At the mBEEF level, Nb₃VO₁₀ (P1) (remark: doubtful: it includes the strain energy of another functional's geometry) shows a formation energy referenced to the C2/m phases of Nb₂O₅ and V₂O₅ of 18.38 meV atom⁻¹. According to DFT-r2SCAN, NbV₃O₁₀ (P1) (remark: doubtful: the cell and its end members may not have kept one structure) has a formation energy referenced to the C2/m phases of Nb₂O₅ and V₂O₅ of 20.86 meV atom⁻¹.